- Zn3SeTe2 [C222], -0.75% biaxial strain in the (001) plane: r²SCAN mean electron mass 0.09 electron masses
- ordered Hg0.6Zn0.4S [I-4m2, no. 119], ε_[001] = -0.5%, uniaxial: GGA-PBEsol (remark: doubtful: the gap is so narrow that the bands may be inverted) mean electron mass 0.04 electron masses
- Cd3Mg3S2Se4 [P3m1, no. 156], ε_[11-20] = -2%, uniaxial: GGA-PBEsol mean electron mass 0.15 electron masses
- Tl2SnCl6 (thallium hexachlorostannate) [Fm-3m, no. 225], -1.5% biaxial strain parallel to (001): GGA-PBEsol mean electron mass 0.40 electron masses
- Lu8O8H7F [R3m], at 15 GPa: r2SCAN+SOC mean electron mass 0.85 electron masses
- C6N6Te3 [P21/m, no. 11]: HSE06+D3(BJ) mean electron mass 0.79 electron masses
- GeCl2F3I [Cmce, no. 64]: r2SCAN+D3(BJ) (remark: doubtful) mean electron mass 0.98 electron masses
- CaMn2NbO6 [P1, no. 1]: r2SCAN+rVV10 (remark: doubtful) mean electron mass 3.71 electron masses
- Co2BiAsS2 [P21, no. 4]: TASK mean electron mass 2.23 electron masses
- C14N2H6SeS [P1, no. 1]: r2SCAN+D4 mean electron mass 0.44 electron masses
- Ne (neon) [Im-3m, no. 229]: rMS-RPBEl mean electron mass 0.78 electron masses [experiment: Ne (solid, Fm-3m): electron mass = 0.5 m_e (from Wannier series of methyl iodide impurity, impurity absorption spectra)]
- ordered AlSb0.6As0.4 [C2, no. 5]: HSE (remark: doubtful) mean electron mass 0.33 electron masses
- Sc2O3 [Pbca], +3.6% biaxial strain in the (100) plane: HSE (remark: doubtful: the result may have an error that comes from the set-up or the analysis) mean electron mass 2.67 electron masses
- CsRbAgAs [P21/m, no. 11], at the lattice parameters of CsRbAgSb: TASK (remark: doubtful) mean electron mass 0.58 electron masses
- PbAg2GeO4 [I222, no. 23]: GGA-PBEsol mean electron mass 0.74 electron masses
- CdPb4S5 [I4/mmm, no. 139]: r²SCAN mean electron mass 0.26 electron masses